PBE0-D4//rev-vdW-DF2 run on sublimation 1/2 La2(C5H4Me)4(OiPr)2(s) → LaC15H21O(g), molecular solid, P21/c, 2 f.u. per primitive cell, assumed isostructural with the yttrium analogue (remark: the same calculation in rev-vdW-DF2 missed its lab check on differences between like compounds) finished: ΔE_sub (static, no vibrations) = 183.9 kJ mol⁻¹, enthalpy of sublimation at 298 K, estimated as the static sublimation energy minus 2RT = 179.0 kJ mol⁻¹
rev-vdW-DF2 run on solid Mo(iPr-guan)(NtBu)2Cl, molecular solid, C2/c, 4 f.u. per primitive cell, assumed isostructural with the tungsten analogue (remark: this method missed its lab check on differences between like compounds; this functional's sublimation energies depend on the pseudopotentials) finished: ΔE_sub (static, no vibrations) = 133.3 kJ mol⁻¹, enthalpy of sublimation at 298 K, estimated as the static sublimation energy minus 2RT = 128.3 kJ mol⁻¹, intermolecular cohesive energy (molecules fixed in their crystal conformation) = 141.9 kJ mol⁻¹, negative of the monomer deformation energy in the crystal (−E_def) = -8.6 kJ mol⁻¹
rev-vdW-DF2 run on solid Fe(C12H12) (C12H12 has SMILES c1c[cH-]c(CCc2ccc[cH-]2)c1), 8-formula-unit primitive cell of the Pbca molecular solid (remark: this method missed its lab check on differences between like compounds; this functional's sublimation energies depend on the pseudopotentials) finished: ΔE_sub (static, no vibrations) = 92.5 kJ mol⁻¹, enthalpy of sublimation at 298 K, estimated as the static sublimation energy minus 2RT = 87.6 kJ mol⁻¹, intermolecular cohesive energy (molecules fixed in their crystal conformation) = 93.9 kJ mol⁻¹, negative of the monomer deformation energy in the crystal (−E_def) = -1.4 kJ mol⁻¹
r2SCAN-D4//rev-vdW-DF2 run on sublimation 1/2 Ca2(C9H21N2O)2(hmds)2(s) → CaC15H39N3OSi2(g) (C9H21N2O has SMILES CCC([O-])(CN(C)C)CN(C)C), molecular crystal, space group Pbca, 4 formula units per primitive cell, hypothetical packing copied from the Sr analogue (remark: the same calculation in rev-vdW-DF2 missed its lab check on differences between like compounds) finished: ΔE_sub (static, no vibrations) = 203.1 kJ mol⁻¹, enthalpy of sublimation at 298 K, estimated as the static sublimation energy minus 2RT = 198.2 kJ mol⁻¹
PBE0-D4//rev-vdW-DF2 run on solid Zr(C5H9N2)4 (C5H9N2 has SMILES CC(=N)C=C(C)[NH-]), crystal of discrete molecules packed in P21/c, 8 f.u. in the primitive cell (remark: the same calculation in rev-vdW-DF2 missed its lab check on differences between like compounds) finished: ΔE_sub (static, no vibrations) = 143.7 kJ mol⁻¹, enthalpy of sublimation at 298 K, estimated as the static sublimation energy minus 2RT = 138.7 kJ mol⁻¹, van der Waals (D4) contribution to the static-lattice sublimation energy = 165.0 kJ mol⁻¹
r2SCAN+rVV10//rev-vdW-DF2 run on sublimation 1/2 Zn2(C6H19N4Si)2(hmds)2(s) → ZnC12H37N5Si3(g) (C6H19N4Si has SMILES CN(C)[Si]([NH-])(N(C)C)N(C)C), crystal of discrete molecules packed in P21/c, 2 f.u. in the primitive cell (remark: the same calculation in rev-vdW-DF2 missed its lab check on differences between like compounds) finished: ΔE_sub (static, no vibrations) = 174.0 kJ mol⁻¹, enthalpy of sublimation at 298 K, estimated as the static sublimation energy minus 2RT = 169.0 kJ mol⁻¹
r2SCAN-D4//rev-vdW-DF2 run on sublimation Zn2(C9H18NO)2(Et)2(s) → Zn2(C9H18NO)2(Et)2(g) (C9H18NO has SMILES CC1(C)CCCC(C)(C)N1[O-]), molecular crystal in P-1, 1 formula unit in the primitive cell, disorder replaced by one ordered configuration (remark: the same calculation in rev-vdW-DF2 missed its lab check on differences between like compounds) finished: ΔE_sub (static, no vibrations) = 126.1 kJ mol⁻¹, ΔH_subl at T = 298 K = 122.9 kJ mol⁻¹, van der Waals (D4) contribution to the static-lattice sublimation energy = 93.8 kJ mol⁻¹
rev-vdW-DF2 run on the sublimation Al2(C11H21N3Si2)2(Me)2(s) → Al2(C11H21N3Si2)2(Me)2(g) (C11H21N3Si2 has SMILES C[Si](C)(C)N=c1cccc([N-][Si](C)(C)C)[n-]1), molecular crystal, space group P21/c, 4 formula units per primitive cell (remark: this method missed its lab check on differences between like compounds; this functional's sublimation energies depend on the pseudopotentials) finished: ΔE_sub (static, no vibrations) = 157.9 kJ mol⁻¹, enthalpy of sublimation at 298 K, estimated as the static sublimation energy minus 2RT = 153.0 kJ mol⁻¹, intermolecular cohesive energy (molecules fixed in their crystal conformation) = 167.9 kJ mol⁻¹, negative of the monomer deformation energy in the crystal (−E_def) = -9.9 kJ mol⁻¹
rev-vdW-DF2 run on solid Sn(C10H20NO3)(OtBu) (C10H20NO3 has SMILES CC(C)([O-])CN(CC[O-])CC(C)(C)[O-]), molecular crystal, space group P21/c, 8 formula units per primitive cell (remark: this method missed its lab check on differences between like compounds; this functional's sublimation energies depend on the pseudopotentials) finished: ΔE_sub (static, no vibrations) = 130.5 kJ mol⁻¹, enthalpy of sublimation at 298 K, estimated as the static sublimation energy minus 2RT = 125.6 kJ mol⁻¹, intermolecular cohesive energy (molecules fixed in their crystal conformation) = 137.9 kJ mol⁻¹, negative of the monomer deformation energy in the crystal (−E_def) = -7.4 kJ mol⁻¹
r2SCAN-D4//rev-vdW-DF2 run on the sublimation 1/2 Ga2(C7H16NO2)2(Me)4(s) → GaC9H22NO2(g) (C7H16NO2 has SMILES COCCNCC(C)(C)[O-]), molecular crystal, space group P-1, 2 formula units per primitive cell, hypothetical packing copied from the Al analogue (remark: the same calculation in rev-vdW-DF2 missed its lab check on differences between like compounds) finished: ΔE_sub (static, no vibrations) = 116.5 kJ mol⁻¹, enthalpy of sublimation at 298 K, estimated as the static sublimation energy minus 2RT = 111.6 kJ mol⁻¹
r2SCAN-D4//rev-vdW-DF2 run on solid C8H20O2Si (SMILES CC(C)(C)[Si](O)(O)C(C)(C)C), crystal of discrete molecules packed in C2/c, 8 f.u. in the primitive cell (remark: the same calculation in rev-vdW-DF2 missed its lab check on differences between like compounds) finished: ΔE_sub (static, no vibrations) = 108.5 kJ mol⁻¹, enthalpy of sublimation at 298 K, estimated as the static sublimation energy minus 2RT = 103.6 kJ mol⁻¹, van der Waals (D4) contribution to the static-lattice sublimation energy = 46.7 kJ mol⁻¹
r2SCAN-D4//rev-vdW-DF2 run on solid Ho(bipy)(hfac)3, type: molecular crystal, space group: P21/c, Z (primitive): 8, model: ordered (actual crystal disordered) (remark: the same calculation in rev-vdW-DF2 missed its lab check on differences between like compounds) finished: ΔE_sub (static, no vibrations) = 158.6 kJ mol⁻¹, enthalpy of sublimation at 298 K, estimated as the static sublimation energy minus 2RT = 153.7 kJ mol⁻¹, van der Waals (D4) contribution to the static-lattice sublimation energy = 104.0 kJ mol⁻¹
r2SCAN+rVV10//rev-vdW-DF2 run on solid Ni(tBu-dad)2, molecular crystal, space group P21/c (remark: the same calculation in rev-vdW-DF2 missed its lab check on differences between like compounds) finished: ΔE_sub (static, no vibrations) = 132.5 kJ mol⁻¹, ΔH_subl at T = 298 K = 129.7 kJ mol⁻¹
rev-vdW-DF2 run on bulk crystalline aluminum acetylacetonate [Al(acac)3], crystal of discrete molecules packed in P21/c, 12 f.u. in the primitive cell (remark: this method missed its lab check on differences between like compounds; this functional's sublimation energies depend on the pseudopotentials) finished: ΔE_sub (static, no vibrations) = 141.2 kJ mol⁻¹, enthalpy of sublimation at 298 K, estimated as the static sublimation energy minus 2RT = 136.2 kJ mol⁻¹, intermolecular cohesive energy (molecules fixed in their crystal conformation) = 150.3 kJ mol⁻¹, negative of the monomer deformation energy in the crystal (−E_def) = -9.1 kJ mol⁻¹
r2SCAN+rVV10//rev-vdW-DF2 run on solid Fe(C13H21)(P5) (C13H21 has SMILES CC(C)(C)c1cc[c-](C(C)(C)C)c1), molecular crystal, space group Pca21, 4 formula units per primitive cell, an ordered model of a disordered crystal (remark: the same calculation in rev-vdW-DF2 missed its lab check on differences between like compounds) finished: ΔE_sub (static, no vibrations) = 123.3 kJ mol⁻¹, enthalpy of sublimation at 298 K, estimated as the static sublimation energy minus 2RT = 118.4 kJ mol⁻¹
PBE0-D4//rev-vdW-DF2 run on solid C12H24B3N3 (SMILES C1CCN2B(C1)N1CCCCB1N1CCCCB21), type: molecular crystal, space group: C2/c, Z (primitive): 4, model: ordered (actual crystal disordered) (remark: the same calculation in rev-vdW-DF2 missed its lab check on differences between like compounds) finished: ΔE_sub (static, no vibrations) = 103.1 kJ mol⁻¹, enthalpy of sublimation at 298 K, estimated as the static sublimation energy minus 2RT = 98.2 kJ mol⁻¹, van der Waals (D4) contribution to the static-lattice sublimation energy = 125.6 kJ mol⁻¹